Computed values

Formula  System  Theory  Remark  Core-level Zn 2p binding-energy shift (relative to its element's mean in the defect-free film) [eV]
amorphous Ga-Zn oxide (Ga:Zn = 1:5)  Zn atom (neighbours O at 1.93, 1.95 and 2.03 Å; H at 1.64 Å; nearest metal Zn at 2.58 Å; 1.64 Å from the defect) at interstitial H (charge -1; as H on metal; nearest metals Zn at 1.6 Å, Zn at 1.7 Å, Zn at 3.1 Å, Zn at 3.5 Å and Ga at 3.5 Å)  r2SCAN ΔSCF  not checked against measurements; a learned potential made the glass; usually not the lowest form at this charge; includes a lasting rearrangement of the glass; without the cell's charged background, about 0.2 eV higher per unit of positive charge  0.03
non-crystalline Ga-Zn oxide of metal composition Ga:Zn = 2:1  Zn atom (neighbours O at 1.95, 1.99, 2.01 and 2.02 Å; nearest metal Zn at 2.94 Å; 2.43 Å from the defect) at interstitial H (charge +1; as a hydroxyl; nearest metals Ga at 2.4 Å, Zn at 2.4 Å, Ga at 2.6 Å, Ga at 3.1 Å and Ga at 3.3 Å)  r2SCAN ΔSCF  not checked against measurements; a learned potential made the glass; without the cell's charged background, about 0.2 eV higher per unit of positive charge  0.78
non-crystalline In-Zn oxide of metal composition In:Zn = 1:2  Zn atom (neighbours O at 1.89, 1.92, 1.99 and 2.03 Å; nearest metal Zn at 2.68 Å; 2.38 Å from the defect) at interstitial H (charge +1; as a hydroxyl; nearest metals Zn at 2.4 Å, Zn at 2.4 Å, Zn at 2.5 Å, Zn at 2.6 Å and In at 2.6 Å)  HSE06 ΔSCF on r2SCAN geometries  not checked against measurements; a learned potential made the glass; without the cell's charged background, about 0.2 eV higher per unit of positive charge  0.48
amorphous In-Ga-Zn oxide (In:Ga:Zn = 1:4:1)  Zn atom (neighbours O at 1.88, 1.97, 1.98 and 2.10 Å; nearest metal Ga at 2.86 Å), defect-free, quenched sample 3  LAK ΔSCF on r2SCAN geometries  not checked against measurements; a learned potential made the glass  -0.13